| Crystal | Symmetry | Case | Theory | Remark | Result |
|---|---|---|---|---|---|
| cubic Ga3AlP4 | P-43m | Cd dopant on a Ga site, ordered phase of the alloy | r2SCAN with HSE06 band edges | this method missed its lab check | max. stable charge state q 0.00 e; lowest stable net charge -1 e |
| cubic InAl3P4 | P-43m | Ta dopant on an Al site, ordered phase of the alloy | HSE06 | - | max. stable charge state q 2 e; lowest stable net charge 0.00 e |
| 1T-HfS2 | - | Ru interstitial | HSE06 | a lower state may be missing; a further charge may be stable; this method missed its lab check | max. stable charge state q 2 e |
| trigonal YOF | - | Re dopant on an Y site | HSE06 | the carriers may be the host's own; a charge may not be stable | max. stable charge state q 4 e |
| ZnTe | F-43m | Si on Te's site | DD-RSH-CAM | - | max. stable charge state q 1 e |
| GaAl7N8 | Cm | Sr on Al's site, an ordered alloy, on the 2a site with 4 N neighbours at a mean 1.90 Å | DD-RSH-CAM | a lower state may be missing; a further charge may be stable; this method missed its lab check | max. stable charge state q 2 e; lowest stable net charge -1 e |
| monoclinic WO3 | P2_1/c | Ce dopant on a W site | DD-RSH-CAM | not checked against measurements | max. stable charge state q 2 e; lowest stable net charge -2 e |
| 3R-MoS2 | - | Pd dopant on a Mo site | r2SCAN+rVV10 with HSE06 band edges | - | max. stable charge state q 1 e |
| B-Nb2O5 | - | Ag dopant on a Nb site | HSE06 | a further charge may be stable | max. stable charge state q 6 e; lowest stable net charge -4 e |
| rhombohedral Pb2ZrTiO6 | R3m | Pt dopant on a Pb site, Wyckoff 3a site, 9-fold coordinated by O, mean neighbour distance 2.77 Å | DD-RSH-CAM | a further charge may be stable | max. stable charge state q 4 e; lowest stable net charge 0.00 e |
| tetragonal GaAlSb2 | P-4m2 | Sn dopant on an Al site, ordered phase of the alloy | DD-RSH-CAM | this method missed its lab check | max. stable charge state q 1 e; lowest stable net charge 0.00 e |
| rhombohedral LaAlO3 | - | Pt dopant on a La site | HSE06 | a further charge may be stable | max. stable charge state q 3 e; lowest stable net charge -3 e |
| orthorhombic MgZnO2 | Pmc2_1 | Mo dopant on a Mg site, ordered phase of the alloy | r2SCAN with HSE06 band edges | a further charge may be stable | max. stable charge state q 4 e; lowest stable net charge 1 e |
| monoclinic Al7BN8 | Cm | Au dopant on a B site, ordered phase of the alloy | DD-RSH-CAM | - | max. stable charge state q 2 e; lowest stable net charge -2 e |
| wurtzite InN | - | Pt dopant on an In site | DD-RSH-CAM | a lower state may be missing; a further charge may be stable; this method missed its lab check | max. stable charge state q 3 e |
| zinc-blende ZnS | F-43m | P dopant on a Zn site | r2SCAN with HSE06 band edges | a further charge may be stable | max. stable charge state q 3 e |